First-principles data

BaPd$_{4}$Ga$_{8}$ [No. 139] by r2SCAN → interband ε2 (0.5 eV) 76, interband ε2 (0.75 eV) 57, interband ε2 (1 eV) 46, interband ε2 (1.25 eV) 33, interband ε2 (1.5 eV) 29, interband ε2 (2 eV) 26
UHIBr [No. 160] by r2SCAN+rVV10 → field gradient Vzz (H) -0.40 ×10²¹ V/m², field gradient's asymmetry (H) 0.09, quadrupole coupling size (H) 0.027 MHz, highest NQR line (H) 0.021 MHz, field gradient Vzz (I) 9.19 ×10²¹ V/m², field gradient's asymmetry (I) 0.00
NaIBr4 [C2/c] by HSE06 → computed band gap 2.73 eV
Sr2Rh3ZnSn4 [P-4m2] by r2SCAN → electrons per atom (filled shells, Rh 4d) 8.6, band centre from the Fermi level (filled shells, Rh 4d) -2.20 eV, electrons per atom (filled shells, Zn 3d) 10, band centre from the Fermi level (filled shells, Zn 3d) -7.65 eV, electrons per atom (filled shells, Sn 5s) 1.5, band centre from the Fermi level (filled shells, Sn 5s) -7.72 eV
La$_{4}$PSe$_{3}$ [No. 65] by r2SCAN+rVV10 → mean Bader charge (La) 1.59 e, mean Bader charge (P) -1.92 e, mean Bader charge (Se) -1.47 e
LiB [No. 194] by r2SCAN → absorption of a small sphere in water (400 to 700 nm) 13 μm²/μm³, absorption of a small sphere in water (700 to 1350 nm) 11 μm²/μm³
ScPd2Al3 [P6/mmm] by r2SCAN → permittivity at 633 nm (ε1) 0.57, permittivity at 633 nm (ε2) 11
Mg$_{9}$Cu$_{2}$Al$_{3}$Si$_{7}$ [No. 174] by r2SCAN → interband ε2 (0.5 eV) 13, interband ε2 (0.75 eV) 10, interband ε2 (1 eV) 11, interband ε2 (1.25 eV) 11, interband ε2 (1.5 eV) 20, interband ε2 (2 eV) 25
BaPu$_{2}$Se$_{4}$ [No. 63] by r2SCAN+rVV10 → electron density of states mass 0.73 m_e, effective density of conduction states at 300 K 1.6e+19 per cm³, distance to the next conduction band of its spin 0.10 eV, distance to the conduction bottom of the other spin 0.20 eV, hole mass 18 m_e, hole density of states mass 6.4 m_e
Mg$_{2}$Co$_{5}$InB$_{2}$ [No. 127] by r2SCAN → plasma frequency 2.16 eV, rms Fermi velocity 2.13 ×10⁵ m/s, resistivity times mean free path 25.0 ×10⁻¹⁶ Ω m², lowest plasma frequency 1.43 eV, highest plasma frequency 3.14 eV, resistivity times mean free path along best axis 12.7 ×10⁻¹⁶ Ω m²
V$_{3}$CrIn$_{2}$C$_{2}$ [No. 156] by r2SCAN → resistivity times mean free path along worst axis 240 ×10⁻¹⁶ Ω m²
Sc6Ni2Sb [Immm] by r2SCAN → states at the Fermi level per eV per atom of its element (Sc 3d) 0.80, states at the Fermi level per eV per atom of its element (Ni 3d) 0.32, states at the Fermi level per eV per atom of its element (Sb 5s) 0.022, states at the Fermi level per eV per atom of its element (Sb 5p) 0.16
Ba3Ag2Te4 [C2/m] by r2SCAN+rVV10 → distance to the next valence band 0.00 eV
Ac2H4Se [R-3m] by r2SCAN → electrons per atom (filled shells, Ac 6d) 1.8, electrons per atom (filled shells, Ac 5f) 0.4, band centre from the valence band top (filled shells, Ac 5f) -1.42 eV, electrons per atom (filled shells, H 1s) 1.1, band centre from the valence band top (filled shells, H 1s) -1.80 eV, electrons per atom (filled shells, Se 4p) 4.5
Li$_{2}$Sc(HPO$_{4}$)(PO$_{4}$) [No. 4] by r2SCAN → electron mass (at 5° from a) 6.7 m_e, electron mass (along b) 26 m_e, electron mass (at 5° from the normal to the ab plane) 44 m_e
Ba$_{3}$P$_{2}$S$_{8}$ [No. 14] by r2SCAN+rVV10 → elastic constant (C44) 19.8 GPa, elastic constant (C55) 16.0 GPa, elastic constant (C66) 15.5 GPa, elastic constant (C15) -2.4 GPa, elastic constant (C25) -1.2 GPa, elastic constant (C35) -1.1 GPa